Crystal & Space group & System & Functional & Theoretical Kane energy at the minimum direct band gap [eV] \\
\hline
Rb5GeO3(NH)(NH2) & P-1 & gap: HSE06, wavelength: 589, thickness: 500 & DFT-r2SCAN & 0.00 \\
Cs2AuI & Fm-3m & gap: G0W0, wavelength: 589, thickness: 500 & DFT-r2SCAN & 3.88 \\
BaY2Te4 & Pnma & gap: HSE06, wavelength: 589, thickness: 500 & DFT-r2SCAN & 0.00 \\
Sr2Bi3RuO12 & C2 & gap: HSE06, wavelength: 589, thickness: 500 & DFT-r2SCAN & 0.00 \\
Mg3Si4(BF4)6F16 & P-3 & gap: G0W0, wavelength: 150, thickness: 500 & DFT-r2SCAN & 0.01 \\
LiBe4In4Al5Si6N20 & Pc & gap: HSE06, wavelength: 589, thickness: 500 & DFT-r2SCAN & 0.18 \\
Li2MgCdHfO5 & C2 & gap: HSE06, wavelength: 589, thickness: 500 & DFT-r2SCAN & 0.50 \\
Cu10W8O29 & C2/m & gap: HSE06, wavelength: 589, thickness: 500 & DFT-r2SCAN & 0.02 \\
Ba2GeTe2Se2 & P2_1/m & gap: G0W0, wavelength: 480, thickness: 500 & DFT-r2SCAN & 0.39 \\